Calculated properties

Formula & Space group & Case & Functional & Remark & Formation energy [eV atom⁻¹] & experimental value \\
\hline
LaNbInC & P6₃mc & - & DFT (PBE) & - & -0.29 & - \\
Sn3Si & R3m & - & DFT (r2SCAN) & - & 0.12 & - \\
OsPb & P213 & - & DFT (PBEsol) & - & 1.07 & - \\
titanium digermanide & I4/mmm & - & DFT (PBE) & - & -0.26 & - \\
BiSb₃Se₆ & - & freestanding sheet & revPBE & doubtful: it includes the strain energy of another functional's geometry & -0.24 & - \\
Pd₄In & P6̄m2 & - & PET-OMat-S (machine-learned potential) & - & -0.07 & - \\
Hg₇S₆Se & R3m & - & DFT-LDA & - & -0.26 & - \\
Y₃Sc₄GaN₈ & Pm & - & DFT (r2SCAN) & doubtful: it includes the strain energy of another functional's geometry & -1.81 & - \\
La₅N₄Sb & C2/m & - & DFT (PBEsol) & - & -1.28 & - \\
VZn₂Ge & P4/mmm & - & SevenNet-l3i5 (machine-learned potential) & doubtful: it relaxed to a cell whose proportions differ from the given one's by over 8% & -0.05 & - \\
Li6SiWO8 & Pm & - & DFT (PBE) & - & -2.35 & - \\
tantalum pentoxide & Pmmn & - & SevenNet-0+D3(BJ) (machine-learned potential) & doubtful & -2.87 & Ta2O5 (phase not stated): formation enthalpy = -488.8 kcal/mol (298 K, combustion calorimetry) \\
CoNi₃Ge₈ & P4/mmm & - & DFT (PBE) & doubtful: it includes the strain energy of another functional's geometry & -0.14 & - \\
PdAuAg₂ & Pmm2 & - & r2SCAN+rVV10 & doubtful: it includes the strain energy of another functional's geometry & -0.09 & - \\
LiBSeTe & Pmm2 & - & DFT (PBEsol) & - & -0.22 & - \\
Mo₂ZrTiN₄ & Pmm2 & - & PET-OMat-S (machine-learned potential) & - & -0.98 & - \\
MnFePd3Ni3 & P4mm & - & DFT (PBE) & - & -0.10 & - \\
InAlSe₃ & C2/m & - & DFT (PBE) & - & -0.60 & - \\
Na₆CdBr₈ & Fm3̄m & - & r2SCAN+D3(BJ) & - & -1.82 & - \\
zirconium silicate & Pmmm & - & MACE-MPA-0 (machine-learned potential) & - & -2.85 & ZrSiO4 (phase not stated): formation enthalpy = -2033.4 kJ/mol (298 K) \\
B3AlN2As2 & P3m1 & - & rSCAN & doubtful: it includes the strain energy of another functional's geometry & -0.25 & - \\
V₃CdN & Pm3̄m & - & SevenNet-0 (machine-learned potential) & - & -0.45 & - \\
SiC & P63/mmc & - & DFT-LDA & - & 0.47 & SiC (phase not stated): formation enthalpy = -66.98 kJ/mol (298 K) \\
BaSrHf₂O₆ & P4/mmm & - & DFT-LDA & doubtful & -3.80 & - \\